DFT results

* ZrSiC₂ (P6₃mc, No. 186): GGA-PBEsol direction-averaged hole mass mh (harmonic mean) 0.707 m_e
* SnSSe, sheet: LDA direction-averaged hole mass mh (harmonic mean) 0.349 m_e
* MgNaKF₄ (I4mm, No. 107), (001) biaxial strain, ε = -3.6%: GGA-PBEsol (remark: doubtful) direction-averaged hole mass mh (harmonic mean) 3.755 m_e
* WMoTe4 (P-6m2): LDA (VWN) (remark: doubtful) direction-averaged hole mass mh (harmonic mean) 0.542 m_e
* Mg₄SSeTe₂ (P3m1, No. 156): GGA-PBE direction-averaged hole mass mh (harmonic mean) 0.520 m_e, shear modulus (VRH average) 13.82 GPa, Young's modulus E in the Hill approximation 37.17 GPa, single-crystal elastic constant C11 59.84 GPa, single-crystal elastic constant C12 31.55 GPa
* SrH4O3 (Pmc21), +1.6% biaxial strain in the (100) plane: PBE+D3(BJ) (remark: doubtful) direction-averaged hole mass mh (harmonic mean) 3.528 m_e
* Al₂LuLaO₆ (I-42m, No. 121): AM05 direction-averaged hole mass mh (harmonic mean) 1.003 m_e
* GeHf₂O₆ (C222, No. 21): GGA-PBE (remark: doubtful) direction-averaged hole mass mh (harmonic mean) 2.857 m_e
* ordered Ba₀.₇₅Sr₀.₂₅Te (Pm-3m, No. 221), uniaxial [110] strain of +2%: r²SCAN direction-averaged hole mass mh (harmonic mean) 0.418 m_e, total energy per atom referenced to zero strain 2.042 meV atom⁻¹, σ (uniaxial, tension positive) 0.772 GPa
* Cs2S3 (Cmc21), +3.6% shear strain between [010] and [001]: r2SCAN+rVV10 direction-averaged hole mass mh (harmonic mean) 3.152 m_e, total energy per atom referenced to zero strain 0.923 meV atom⁻¹, shearing stress 0.243 GPa
* Cd₂Mg₂Te₃Se (C2, No. 5), (001) biaxial strain, ε = -1.5%: PW91 direction-averaged hole mass mh (harmonic mean) 0.301 m_e
* SnGePbSiO8 (Imm2): r²SCAN direction-averaged hole mass mh (harmonic mean) 1.472 m_e
* ordered Ge₁.₅Si₁.₅N₄ (Imm2, No. 44): GGA-PBE direction-averaged hole mass mh (harmonic mean) 0.761 m_e
* demicheleite-(Br) (bismuth thiobromide) (Pnma, No. 62), uniaxial [010] strain of +2.4%: r2SCAN+D3(BJ) direction-averaged hole mass mh (harmonic mean) 1.119 m_e, total energy per atom referenced to zero strain 2.394 meV atom⁻¹, σ (uniaxial, tension positive) 1.176 GPa
* SnHfSrBaO₆ (P4/nmm, No. 129): GGA-PBE direction-averaged hole mass mh (harmonic mean) 1.297 m_e
* ordered Hf₀.₅Zr₀.₅O₂ (Cmmm, No. 65): PW91 direction-averaged hole mass mh (harmonic mean) 2.041 m_e
* cubic BaTiO3 (Pm-3m): GGA-PBE (remark: doubtful) direction-averaged hole mass mh (harmonic mean) 1.123 m_e
* GaInY₂O₆ (P-6m2, No. 187): GGA-PBEsol direction-averaged hole mass mh (harmonic mean) 1.152 m_e
* Ga₄P₂AsSb (Pmm2, No. 25): LDA (remark: doubtful) direction-averaged hole mass mh (harmonic mean) 0.104 m_e
* Al₂BN₃ (P3m1, No. 156), at a pressure of 6 GPa: mBJ direction-averaged hole mass mh (harmonic mean) 0.907 m_e
* TiSi₃O₈ (R-3m, No. 166), -2.25% biaxial strain in (11-20), no Poisson relaxation: LDA direction-averaged hole mass mh (harmonic mean) 1.957 m_e
* PbCdSe2 (P3m1): GGA-PBE direction-averaged hole mass mh (harmonic mean) 0.651 m_e
* Tl₃B₂Ta₂NbO₁₂ (Amm2, No. 38): r²SCAN direction-averaged hole mass mh (harmonic mean) 1.057 m_e
* β-trisilicon tetranitride, uniaxial [1-100] strain of -1.2%: GGA-PBEsol direction-averaged hole mass mh (harmonic mean) 0.997 m_e, total energy per atom referenced to zero strain 1.497 meV atom⁻¹, σ (uniaxial, tension positive) -3.704 GPa
* In₅Y₃N₈ (Cmm2, No. 35), (001) biaxial strain, ε = -1.2%: rVV10 (remark: doubtful) direction-averaged hole mass mh (harmonic mean) 0.536 m_e
* ScGe2SbTe5 (P3m1), -1.5% biaxial strain in the (0001) plane: rev-vdW-DF2 direction-averaged hole mass mh (harmonic mean) 0.135 m_e, total energy per atom referenced to zero strain 3.565 meV atom⁻¹, half-trace of the in-plane stress tensor (compression negative) -1.302 GPa
* B₂Nb₂SO₇ (Cm, No. 8), -3% biaxial strain in (010), no Poisson relaxation: GGA-PBEsol direction-averaged hole mass mh (harmonic mean) 1.262 m_e, total energy per atom referenced to zero strain 31.05 meV atom⁻¹, half-trace of the in-plane stress tensor (compression negative) -17.21 GPa
* iron orthotantalate (F222, No. 22): r²SCAN direction-averaged hole mass mh (harmonic mean) 1.804 m_e, maximum spin magnetic moment on a single atom 3.840 μB; vs expt.: FeTaO4 (P42/mnm): ordered moment 2.96 μB (for Fe, 77 K)
* zinc-blende CdS (F-43m), +1.5% biaxial strain in the (111) plane: GGA-PBE direction-averaged hole mass mh (harmonic mean) 0.300 m_e, total energy per atom referenced to zero strain 3.341 meV atom⁻¹, half-trace of the in-plane stress tensor (compression negative) 1.394 GPa; vs expt.: unstrained CdS (P63mc): hole mass 0.8 m_e (300 K)
* InGaAl2O6 (R3), +1.6% biaxial strain in the (0001) plane: GGA-PBE (remark: doubtful) direction-averaged hole mass mh (harmonic mean) 1.862 m_e
* matlockite (PbFCl) (P4/nmm), -3% biaxial strain in the (001) plane: LDA direction-averaged hole mass mh (harmonic mean) 0.895 m_e
* scandium orthotantalate (Cmmm, No. 65): GGA-PBEsol direction-averaged hole mass mh (harmonic mean) 2.248 m_e